Calculated properties

Calculations on Cr_Mo with adjacent adsorbed H in monolayer 2H-MoSe2 without substrate with HSE06 (remark: the same atoms are lower as another defect; such sites, shapes and spins missed their lab check) yield a nearest-neighbour Cr–Se distance in charge state +1 of 2.43 Å, a Bader charge of the Cr atom in charge state +1 of 1.07 e, a nearest-neighbour H–Se distance in charge state +1 of 1.48 Å, a height of the H atom above the outermost atomic plane (q = +1) of 1.28 Å, a Bader charge of the H atom in charge state +1 of -0.01 e and a nearest-neighbour Cr–Se distance in charge state 0 of 2.42 Å.